First-principles data

Task: estimate the r²SCAN+rVV10 result for Si substituting for Hf at a (011)-oriented head-to-tail 90° domain wall in ferroelectric orthorhombic Hf0.5Zr0.5O2 (Pca21) (a twin that exchanges b and c, by the operation (a,c,b), cations ordered in planes that alternate along a, charge 0, defect at (0, 0, 0) of the non-polar parent's cell, one defect per 75 Å² of wall).
Answer: shortest silicon bond at the most stable domain-wall position 1.67 Å, Si Bader charge at the energetically favoured wall site 3.30 e, smallest Si bond length, lower-energy domain 1.76 Å and Bader partial charge of the silicon atom in its preferred domain 3.29 e